DFT results

Si₂N₂O (disilicon dinitride oxide) in Cmc2₁, carbon–phosphorus defect pair (C_{N}–P_{Si}), charge +1, spin 1/2, about C1 symmetry, nucleus: O with 1 P at 1.56 Å and 1 Si at 1.69 Å, 2.63 Å from the atom with the most spin by r2SCAN on HSE06 geometries (remark: in a test radical the isotropic part was over 25% off the all-electron value) => ¹⁷O isotropic hyperfine coupling constant -26.4 MHz, ¹⁷O anisotropic hfi parameter (A∥ − a)/2 -5.75 MHz
InGaZnO₄ (IGZO) in P2/m, nitrogen–nitrogen defect pair (N_{O}–N_{O}), Ga and Zn ordered in rows, charge -1, spin 1/2, on the O site with 2 Ga and 2 Zn at a mean 2.03 Å and the O site with 2 Ga and 2 Zn at a mean 2.03 Å, about C1 symmetry, nucleus: O with 1 Ga at 1.84 Å and 2 Zn at 1.92 to 2.02 Å, 2.83 Å from the atom with the most spin by HSE => ¹⁷O isotropic hyperfine coupling constant -12.3 MHz, ¹⁷O anisotropic hfi parameter (A∥ − a)/2 -6.91 MHz, net spin within the atom's Voronoi cell 0.037 electrons, s-projected spin magnetization within the atom's PAW sphere 0.002 electrons, integrated p spin density inside the atomic PAW sphere 0.034 electrons
wurtzite zinc oxide, silver–vacancy defect pair (Ag_{Zn}–v_{O}), charge 0, spin 1/2, about Cs symmetry, nucleus: O with 4 Zn at 1.95 to 1.99 Å, 3.49 Å from the atom with the most spin, mean of 2 alike by PBEsol on HSE06 geometries (remark: this charge is never the stable one) => ¹⁷O isotropic hyperfine coupling constant -12.1 MHz, ¹⁷O anisotropic hfi parameter (A∥ − a)/2 -4.90 MHz, ¹⁷O quadrupole coupling constant -0.64 MHz, net spin within the atom's Voronoi cell 0.032 electrons
rutile titanium dioxide, platinum-on-titanium substitution, charge +2, spin 1, about C1 symmetry, nucleus: O with 3 Ti at 1.92 to 1.99 Å, 2.77 Å from the atom with the most spin, mean of 2 alike by DD-PBE0 on HSE06 geometries => ¹⁷O isotropic hyperfine coupling constant -0.95 MHz, ¹⁷O anisotropic hfi parameter (A∥ − a)/2 -1.65 MHz, net spin within the atom's Voronoi cell 0.018 electrons
alpha-Al2O3 in R-3c, Mg on Al's site next to Zr on Al's site, charge +1, spin 1/2, about C1 symmetry, nucleus: O with 4 Al at 1.89 to 2.07 Å, 2.37 Å from the atom with the most spin by HSE => ¹⁷O isotropic hyperfine coupling constant -38.3 MHz, ¹⁷O anisotropic hfi parameter (A∥ − a)/2 -49.8 MHz, ¹⁷O quadrupole coupling constant -3.51 MHz, electric field gradient asymmetry parameter 0.40, net spin within the atom's Voronoi cell 0.296 electrons, s-projected spin magnetization within the atom's PAW sphere 0.007 electrons
monoclinic ZrO2 in P21/c, Hf on Zr's site next to Ti on Zr's site, charge -1, spin 1/2, about C1 symmetry, nucleus: O with 2 Zr at 2.04 to 2.06 Å and 1 Ti at 2.06 Å, 2.06 Å from the atom with the most spin by HSE => ¹⁷O isotropic hyperfine coupling constant 2.85 MHz, ¹⁷O anisotropic hfi parameter (A∥ − a)/2 -1.10 MHz, ¹⁷O quadrupole coupling constant -0.54 MHz, electric field gradient asymmetry parameter 0.83, net spin within the atom's Voronoi cell 0.000 electrons, integrated p spin density inside the atomic PAW sphere -0.006 electrons
ferroelectric orthorhombic hafnia, carbon–titanium defect pair (C_{O}–Ti_{Hf}), charge +1, spin 1/2, on the O site with 3 Hf at a mean 2.10 Å, about C1 symmetry, nucleus: O with 1 C at 1.41 Å, 2 Hf at 2.18 to 2.42 Å and 1 Ti at 2.20 Å, 1.41 Å from the atom with the most spin by PBEsol on HSE06 geometries (remark: this charge is never the stable one; the electron may be partly the host's own) => ¹⁷O isotropic hyperfine coupling constant -2.73 MHz, ¹⁷O anisotropic hfi parameter (A∥ − a)/2 -14.0 MHz, ¹⁷O quadrupole coupling constant -6.00 MHz, net spin within the atom's Voronoi cell 0.089 electrons
ordered Hf₀.₅Zr₀.₅O₂ in Pc, fluorine–magnesium defect pair (F_{O}–Mg_{Hf}), polar orthorhombic phase, Hf and Zr in alternate (001) planes, charge 0, spin 1/2, on the O site with 1 Hf and 2 Zr at a mean 2.11 Å, about C1 symmetry, nucleus: O with 1 Hf at 2.00 Å, 1 Zr at 2.10 Å and 1 Mg at 2.16 Å, 2.63 Å from the atom with the most spin by HSE (remark: this charge is never the stable one) => ¹⁷O isotropic hyperfine coupling constant -9.88 MHz, ¹⁷O anisotropic hfi parameter (A∥ − a)/2 -8.38 MHz, ¹⁷O quadrupole coupling constant -1.11 MHz, electric field gradient asymmetry parameter 0.63, net spin within the atom's Voronoi cell 0.047 electrons, s-projected spin magnetization within the atom's PAW sphere 0.002 electrons
HfSiO4 in I41/amd, Si on Hf's site next to Si on Hf's site, charge +3, spin 3/2, about C1 symmetry, nucleus: O with 1 Si at 1.70 Å and 1 Hf at 2.36 Å, with the most spin by DD-PBE0 on HSE06 geometries => ¹⁷O isotropic hyperfine coupling constant -14.6 MHz, ¹⁷O anisotropic hfi parameter (A∥ − a)/2 -43.8 MHz, ¹⁷O quadrupole coupling constant -15.0 MHz, net spin within the atom's Voronoi cell 0.902 electrons
hexagonal germania, hafnium–hafnium defect pair (Hf_{Ge}–Hf_{Ge}), charge +1, spin 1/2, about C1 symmetry, nucleus: O with 1 Ge at 1.74 Å and 1 Hf at 1.94 Å, 2.54 Å from the atom with the most spin by PBEsol on HSE06 geometries (remark: a lower, rearranged state exists) => ¹⁷O isotropic hyperfine coupling constant -15.1 MHz, ¹⁷O anisotropic hfi parameter (A∥ − a)/2 -25.6 MHz, ¹⁷O quadrupole coupling constant -4.14 MHz, net spin within the atom's Voronoi cell 0.162 electrons
cubic Y2O3 in Ia-3, Ge on Y's site next to a vacancy of Y, charge -1, spin 1/2, on the Y site with 6 O at a mean 2.28 Å and the Y site with 6 O at a mean 2.28 Å, about C1 symmetry, nucleus: O with 1 Ge at 1.81 Å and 3 Y at 2.49 to 2.67 Å, 2.68 Å from the atom with the most spin by PBEsol on HSE06 geometries (remark: this charge is never the stable one) => ¹⁷O isotropic hyperfine coupling constant -8.74 MHz, ¹⁷O anisotropic hfi parameter (A∥ − a)/2 -17.1 MHz, ¹⁷O quadrupole coupling constant -5.69 MHz, net spin within the atom's Voronoi cell 0.108 electrons
α-quartz silica in P3₂21, hafnium–sulfur defect pair (Hf_{Si}–S_{O}), charge +3, spin 1/2, about C1 symmetry, nucleus: O with 2 Si at 1.59 to 1.64 Å, 3.89 Å from the atom with the most spin by DD-PBE0 on HSE06 geometries => ¹⁷O isotropic hyperfine coupling constant -2.67 MHz, ¹⁷O anisotropic hfi parameter (A∥ − a)/2 -0.59 MHz, ¹⁷O quadrupole coupling constant -5.79 MHz, net spin within the atom's Voronoi cell 0.003 electrons
ZrSiO₄ (zirconium silicate) in I4₁/amd, yttrium-on-zirconium substitution, charge 0, spin 1/2, about C1 symmetry, nucleus: O with 1 Si at 1.60 Å, 1 Zr at 2.16 Å and 1 Y at 2.37 Å, 2.46 Å from the atom with the most spin by r2SCAN on HSE06 geometries (remark: the defect's images may have set the spin's place; in a test radical the isotropic part was over 25% off the all-electron value) => ¹⁷O isotropic hyperfine coupling constant -7.98 MHz, ¹⁷O anisotropic hfi parameter (A∥ − a)/2 -14.5 MHz
MgO (magnesium oxide) in Fm3̄m, lithium–sodium defect pair (Li_{Mg}–Na_{Mg}), charge -1, spin 1/2, about Cs symmetry, nucleus: O with 4 Mg at 2.03 to 2.16 Å and 1 Na at 2.26 Å, with the most spin by HSE (remark: HSE06, which gave the structure, may spread the hole too far) => ¹⁷O isotropic hyperfine coupling constant -35.9 MHz, ¹⁷O anisotropic hfi parameter (A∥ − a)/2 -108 MHz, ¹⁷O quadrupole coupling constant -14.0 MHz, electric field gradient asymmetry parameter 0.08, net spin within the atom's Voronoi cell 0.711 electrons, s-projected spin magnetization within the atom's PAW sphere 0.010 electrons
β-gallium(III) oxide in C2/m, selenium-on-oxygen substitution, charge +3, spin 1/2, on the O site with 3 Ga at a mean 1.91 Å, about C1 symmetry, nucleus: O with 3 Ga at 1.85 to 1.97 Å, 2.95 Å from the atom with the most spin by r2SCAN on HSE06 geometries (remark: this charge is never the stable one; in a test radical the isotropic part was over 25% off the all-electron value) => ¹⁷O isotropic hyperfine coupling constant -21.1 MHz, ¹⁷O anisotropic hfi parameter (A∥ − a)/2 -9.97 MHz
hexagonal lanthana in P3̄m1, germanium–vacancy defect pair (Ge_{La}–v_{O}), charge 0, spin 1/2, on the O site with 4 La at a mean 2.39 Å, about Cs symmetry, nucleus: O with 1 Ge at 1.91 Å and 3 La at 2.49 to 2.64 Å, 1.91 Å from the atom with the most spin, mean of 2 alike by DD-PBE0 on HSE06 geometries (remark: this charge is never the stable one) => ¹⁷O isotropic hyperfine coupling constant -4.12 MHz, ¹⁷O anisotropic hfi parameter (A∥ − a)/2 -8.03 MHz, ¹⁷O quadrupole coupling constant -3.71 MHz, net spin within the atom's Voronoi cell 0.049 electrons